Formula & Symmetry & System & Functional & Remark & Result \\
\hline
a 4-atom Pd cluster on W(110), with half a layer of O in threefold hollows (2×1) & - & lowest form found, unreacted with the surface & RPBE & the same calculation in r2SCAN+rVV10 missed its lab check; a larger cell may hold a lower, longer shape; rests on an intact structure that is metastable against reacting with the surface; this method wrongly makes the bulk metal magnetic & energy per atom relative to the bulk metal 0.38 eV \\
hydroxylated monoclinic HfO2(-111), with 2.3 terminal OH and 2.3 bridging OH per nm² & - & reaction O-H* + O-SiH3* → (O)2SiH2* + H2 (later ligand exchange; following O-H* + SiH3(NiPr2) → O-SiH3* + HNiPr2; the grafted Si is bonded to two O of the surface), 1.31 nm² cell & r²SCAN+rVV10 & not checked against measurements; includes a rearrangement after desorption & desorption energy of the gaseous product -0.12 eV \\
Li on Ti's site in amorphous Ti47N33O20 & - & mean over sites & RPBE on r²SCAN geometries & not checked against measurements; a learned potential made the glass; sites were chosen for an easy hop of the host's atom & binding energy to a neighbouring Ti vacancy (positive if they attract) -0.32 eV; barrier to hop into a neighbouring Ti vacancy 0.11 eV; activation energy of the vacancy hop relative to Ti's own (barrier difference less binding) -0.45 eV \\
monoclinic ZrO2 & P21/c & Au dopant on a Zr site, charge +2, spin 1/2, about C1 symmetry, nucleus: Au with 6 O at 1.96 to 2.07 Å, part of the defect, 2.89 Å from the atom with the most spin & DD-PBE0 on HSE06 geometries & transition-metal guests' couplings missed their lab check & isotropic ¹⁹⁷Au hyperfine coupling a -2.48 MHz; axial ¹⁹⁷Au hyperfine coupling b (A∥ = a + 2b) -0.10 MHz \\
ruthenium(0001) carrying a quarter monolayer of oxygen in hcp hollows, (2×2) & - & band of the symmetric Pt-C stretch of CH3 bonded to Pt (one mode per cell) at the reacting site after the step Pt(MeCp)Me3 → C9H15Pt* + H* (Pt(MeCp)Me3 dissociates at a C-H bond of the ring's methyl), cell area 1.0 nm² & r²SCAN+rVV10 & such values missed their lab check in r2SCAN+rVV10; the product may have lower forms & harmonic wavenumber 567 cm-1; harmonic wavenumber with D in place of H 520 cm-1 \\
GaN & P63mc & cleavage through a sheet of interstitial Cu in the (10-10) plane, wurtzite structure, 1.51 Cu per nm² or 1 per 4 primitive cells of the plane, neutral cell, cut between atomic planes 1.84 Å apart, with Ga and N outermost on both sides & DFT (r2SCAN) & not checked against measurements & change in the relaxed work of separation per Cu atom (its segregation energy from the crystal to the new surface, negative if it embrittles) -4.25 eV; relative change in the relaxed work of separation (from the pure crystal's) -27.7 %; relaxed work of separation (both faces together) 2.68 J/m² \\
Cl-for-O substitution in amorphous In-Zn oxide with 1 In to every 2 Zn & - & O site originally coordinated by two Zn at 1.96 and 2.03 Å and two In at 2.06 and 2.46 Å & DFT (r2SCAN) & a learned potential made the glass; not checked against measurements; one site in one model; one of its charges may have a lower form; the ion has left its site, so it's more like an interstitial near a neutral vacancy; includes a lasting rearrangement of the glass; in a larger cell the conduction band may take its electrons & transition level below conduction band (+1/-1) -0.74 eV \\
rock-salt MgO:Al,Li with 2 Al_Mg and 2 Li_Mg in 16 formula units & - & lowest-energy configuration found, zero stress, space group P4/mmm, pseudocubic axes with a ≤ b ≤ c & PBEsol on r²SCAN+rVV10 geometries & this method missed its lab check & optical permittivity along a 3.15; optical permittivity along b 3.15; optical permittivity along c 3.15 \\
bare rutile GeO2(110) & - & ordered monolayer of the thiol C8H18S (R-SH → RS* + H*, R = octyl, H* on a surface anion), coverage 2.8 molecules nm⁻², 1 per surface cell & BEEF-vdW on rev-vdW-DF2 geometries & this kind of calculation missed its lab check; sensitive to the slab's thickness; such changes were mostly too negative & change in work function on coating (the step in the vacuum level, with no band bending) -1.73 eV \\
theta-Al2O3 & - & S in an interstitial position, in the energetically most favorable arrangement on its migration route & DFT-PBEsol & not checked against measurements & lowest principal value of the elastic dipole (positive if it expands the crystal) (charge 0) 11.9 eV; middle principal value of the elastic dipole (positive if it expands the crystal) (charge 0) 16.2 eV; highest principal value of the elastic dipole (positive if it expands the crystal) (charge 0) 32.2 eV \\
polar orthorhombic (Pca21) Hf0.5Zr0.5O2 with Al on 3.12% of the cation sites, Sc on 3.12% of the cation sites and compensating vacancies on 1.56% of the O sites & - & stress-free, one quasi-random Hf15Zr15AlScO63 cell, uniform polarization reversal with oxygen crossing the cation planes, through Pbcm & DFT-PBEsol & not checked against measurements & switching barrier 137.4 meV per formula unit; energy of the reversed state relative to the start, with the dopants left in place 0.0 meV per formula unit; spontaneous polarization (half the charge switched along c) 70.1 μC/cm² \\
one Se atom on free-standing monolayer 1H-MoS2 with two S vacancies, one in each face and as close as they can be & - & - & r²SCAN+rVV10 & bonds of the sheet break open; only between two bound sites, not for getting free; assumes that the spin changes freely & zero-point correction to the barrier to pass through the sheet from where it lands 0.00 eV \\